Calculated properties

* B2 CoGa: r2SCAN calculated bandgap energy 0.00 eV
* NaP$_{3}$ (space group R$\bar{3}$m, no. 166): r2SCAN (remark: doubtful: it relaxed to a cell whose proportions differ from the given one's by over 8%; without LO-TO splitting) highest-frequency Γ mode without LO–TO splitting 808 1/cm